Simulation summary

1. the gas-phase ligand exchange SnH2(CH3)2 + SiH4 → SnH3(CH3) + SiH3CH3: PBE0-D3(BJ)//ωB97X-D3(BJ) (remark: not checked against measurements) ΔH$_r$(T = 298 K) -19.2 kJ/mol